| crystal | space group | case | theory | orientationally averaged lattice thermal conductivity κ_lat with boundary scattering in 20 nm grains and the mass of one element changed (r²SCAN-BTE, T = 300 K) [W m-1 K-1] |
|---|---|---|---|---|
| Ca6N3I2Cl | P-3m1 | temperature: 300, grain: 20, mass of: Cl, mass: 79.9 | Boltzmann equation in r2SCAN, with Cl's mass set to 79.9 | 2.18 |
| Al2CS | I-42d, no. 122 | temperature: 300, grain: 20, mass of: Al, mass: 69.7 | Boltzmann equation in r2SCAN, with Al's mass set to 69.7 | 6.76 |
| Ca4SeS3 | Pm-3m, no. 221 | temperature: 300, grain: 20, mass of: Se, mass: 32.1 | Boltzmann equation in r2SCAN, with Se's mass set to 32.1 | 5.70 |
| ZnAl2SnP4 | I-42m, no. 121 | temperature: 300, grain: 20, mass of: Al, mass: 114.8 | Boltzmann equation in r2SCAN, with Al's mass set to 114.8 | 5.07 |
| hexagonal InGaO3 | - | temperature: 300, grain: 20, mass of: In, mass: 45.0 | Boltzmann equation in r2SCAN, with In's mass set to 45 | 8.51 |
| MgCd4Se5 | I-4, no. 82 | temperature: 300, grain: 20, mass of: Mg, mass: 112.4 | Boltzmann equation in r2SCAN+rVV10, with Mg's mass set to 112.4 | 1.44 |
| CaSnO3 | R-3, no. 148 | temperature: 300, grain: 20, mass of: Ca, mass: 24.3 | Boltzmann equation in r2SCAN+rVV10, with Ca's mass set to 24.3 | 4.38 |
| MgCd2S3 | Cmc21, no. 36 | temperature: 300, grain: 20, mass of: Mg, mass: 112.4 | Boltzmann equation in r2SCAN, with Mg's mass set to 112.4 | 2.64 |
| TiGeO4 | I41md, no. 109 | temperature: 300, grain: 20, mass of: Ge, mass: 47.9 | Boltzmann equation in r2SCAN, with Ge's mass set to 47.9 | 4.94 |
| Ba3Si2As4 | C2/c, no. 15 | temperature: 300, grain: 20, mass of: Ba, mass: 87.6 | Boltzmann equation in r2SCAN+rVV10, with Ba's mass set to 87.6 | 1.01 |
| hexagonal La2O2S | P-3m1, no. 164 | temperature: 300, grain: 20, mass of: O, mass: 4.0 | Boltzmann equation in r2SCAN, with O's mass set to 4 | 4.85 |
| Ag2HgGeTe4 | I-4, no. 82 | temperature: 300, grain: 20, mass of: Hg, mass: 112.4 | Boltzmann equation in r2SCAN+rVV10, with Hg's mass set to 112.4 | 0.35 |